Computed values

Q: What does r2SCAN+rVV10 give for rock-salt NaBr (space group Fm-3m)?
A: The lattice thermal conductivity in its worst direction at 300 K by the Boltzmann equation in r2SCAN is 3.72 W/(m K), the share of the lattice thermal conductivity that is tunnelling between modes at 300 K by the Boltzmann equation in r2SCAN is 2 %, the mean width of the phonons, as a share of their frequency, at 300 K by the Boltzmann equation in r2SCAN is 4.7 %, the ratio of the best direction's lattice thermal conductivity to the worst's at 300 K by the Boltzmann equation in r2SCAN is 1.00, the free path beyond which half of the heat is carried at 300 K by the Boltzmann equation in r2SCAN is 17.8 nm and the mean lattice thermal conductivity with one isotope of each element at 300 K by the Boltzmann equation in r2SCAN is 3.74 W/(m K).

Q: What does r2SCAN+D4 give for 1T-HfSe2 (space group P-3m1)?
A: The lattice thermal conductivity in its worst direction at 300 K by the Boltzmann equation in r2SCAN is 1.55 W/(m K), the share of the lattice thermal conductivity that is tunnelling between modes at 300 K by the Boltzmann equation in r2SCAN is 1 %, the mean width of the phonons, as a share of their frequency, in r2SCAN with dispersion forces at 300 K is 2.9 %, the ratio of the lattice thermal conductivity in r2SCAN with dispersion forces at 300 K in the best direction to that in the worst is 7.4, the free path beyond which half of the heat is carried at 300 K by the Boltzmann equation in r2SCAN is 69.8 nm and the mean lattice thermal conductivity with one isotope of each element at 300 K by the Boltzmann equation in r2SCAN is 8.26 W/(m K).

Q: What does r2SCAN+D4 give for hafnium triselenide (HfSe$_3$) (space group P2$_1$/m, #11)?
A: The lattice thermal conductivity in its worst direction at 300 K by the Boltzmann equation in r2SCAN is 0.70 W/(m K), the share of the lattice thermal conductivity that is tunnelling between modes at 300 K by the Boltzmann equation in r2SCAN is 2 %, the mean width of the phonons, as a share of their frequency, in r2SCAN with dispersion forces at 300 K is 2.3 %, the ratio of the lattice thermal conductivity in r2SCAN with dispersion forces at 300 K in the best direction to that in the worst is 11.4, the free path beyond which half of the heat is carried at 300 K by the Boltzmann equation in r2SCAN is 40.3 nm and the mean lattice thermal conductivity with one isotope of each element at 300 K by the Boltzmann equation in r2SCAN is 4.40 W/(m K).